First-principles data

## SiTi in Pnma, N_i diffusion, at the highest saddle for diffusion in three dimensions, N next to 1 Si and 3 Ti
r²SCAN results
vibrational energy ħω of N in the fixed host (lower of two modes across the path): 35 meV
vibrational energy ħω of N in the fixed host (higher of two modes across the path): 100 meV

## Al3Ru2 in I4/mmm, bound N–vacancy pair, with the vacancy on the Al site,, the lowest of the inequivalent Al sites, N next to 1 Al and 4 Ru
r²SCAN results
vibrational energy ħω of N in the fixed host (lowest of three modes): 54 meV
vibrational energy ħω of N in the fixed host (middle of three modes): 61 meV
vibrational energy ħω of N in the fixed host (highest of three modes): 61 meV

## Al3Sc in Pm-3m, N_i diffusion, at the highest saddle for diffusion in three dimensions, N next to 2 Al and 2 Sc
r²SCAN results
vibrational energy ħω of N in the fixed host (lower of two modes across the path): 41 meV
vibrational energy ħω of N in the fixed host (higher of two modes across the path): 103 meV

## V in Im-3m, bound vacancy–nitrogen pair, N next to 5 V
r²SCAN results
remark: run without spin, though r2SCAN would give the crystal moments
vibrational energy ħω of N in the fixed host (lowest of three modes): 58 meV
vibrational energy ħω of N in the fixed host (middle of three modes): 73 meV
vibrational energy ħω of N in the fixed host (highest of three modes): 73 meV

## W in Im-3m, interstitial N, most stable site, N next to 6 W
r²SCAN results
vibrational energy ħω of N in the fixed host (lowest of three modes): 46 meV
vibrational energy ħω of N in the fixed host (middle of three modes): 46 meV
vibrational energy ħω of N in the fixed host (highest of three modes): 115 meV